Calculated properties

## AgAlO2 (silver aluminate) in I-42d, tetragonal
r2SCAN results
D_calc: 5.473 g/cc
average nearest-neighbour interatomic distance: 1.920 Å
a-axis length: 4.980 Å
unit-cell edge length c: 8.164 Å
shortest interatomic distance involving Ag: 2.400 Å

## RbMoSeO6 in P312, trigonal
r2SCAN results
D_calc: 4.157 g/cc
average nearest-neighbour interatomic distance: 1.987 Å
a-axis length: 5.131 Å
unit-cell edge length c: 6.244 Å
average distance from the Se site to its 6 nearest neighbors: 1.862 Å

## silver actinium scandium selenide Ag2AcScSe4 in P2/m, monoclinic
r2SCAN results
D_calc: 6.598 g/cc
average nearest-neighbour interatomic distance: 2.820 Å
a-axis length: 7.059 Å
cell length b: 4.218 Å
unit-cell edge length c: 7.460 Å
β angle of the conventional unit cell: 114.4 degrees

## cesium silver telluride CsAgTe in P63/mmc, hexagonal
PBEsol results
D_calc: 5.651 g/cc
average nearest-neighbour interatomic distance: 3.133 Å
a-axis length: 4.773 Å
unit-cell edge length c: 10.97 Å
average distance from the Cs site to its 12 nearest neighbors: 3.888 Å

## Ca2O5I in C2, monoclinic
r2SCAN results
D_calc: 3.727 g/cc
β angle of the conventional unit cell: 125.2 degrees
average distance from the Ca site to its 6 nearest neighbors: 2.391 Å

## Li2ScO2F in P-3m1, trigonal
r2SCAN results
D_calc: 3.166 g/cc
average nearest-neighbour interatomic distance: 2.091 Å
a-axis length: 3.061 Å
unit-cell edge length c: 7.100 Å
average distance from the Sc site to its 6 nearest neighbors: 2.104 Å

## yttrium scandium boride YScB4 in P6/mmm, hexagonal
r2SCAN results
D_calc: 4.433 g/cc
average nearest-neighbour interatomic distance: 2.112 Å
a-axis length: 3.215 Å
unit-cell edge length c: 7.409 Å
average distance from the Sc site to its 12 nearest neighbors: 2.543 Å

## Ti2FeIr2PtAl2 in P-4m2, tetragonal
r2SCAN results
D_calc: 11.65 g/cc
average nearest-neighbour interatomic distance: 2.605 Å
a-axis length: 4.121 Å
unit-cell edge length c: 6.589 Å
average distance from the Pt site to its 14 nearest neighbors: 2.839 Å

## Ta2V3Mn intermetallic in R-3m, rhombohedral
r2SCAN results
D_calc: 10.94 g/cc
average nearest-neighbour interatomic distance: 2.594 Å
a-axis length: 5.017 Å
unit-cell edge length c: 11.90 Å
average distance from the Ta site to its 16 nearest neighbors: 2.943 Å

## CdS (cadmium sulfide) in I4/m, tetragonal
HSE06 results
D_calc: 3.948 g/cc
average nearest-neighbour interatomic distance: 2.489 Å
a-axis length: 10.72 Å
unit-cell edge length c: 4.228 Å
average distance from the S site to its 4 nearest neighbors: 2.559 Å
experiment: CdS (P63mc): density 4.82 g/cm³ (300 K)

## LaYC4 in Cmmm
r2SCAN results
D_calc: 4.884 g/cc
average nearest-neighbour interatomic distance: 1.710 Å
average bond length from Y to its 10 closest atoms: 2.737 Å
average bond length from La to its 10 closest atoms: 2.738 Å

## Be2Zn3Se3TeS in Cm
HSE06 results
D_calc: 4.840 g/cc
average nearest-neighbour interatomic distance: 2.274 Å
a-axis length: 12.86 Å
cell length b: 3.903 Å
unit-cell edge length c: 9.525 Å
β angle of the conventional unit cell: 118.8 degrees